- Ti3Pt2Si3 in Cmcm: HSE06 computed band gap Eg 0.00 eV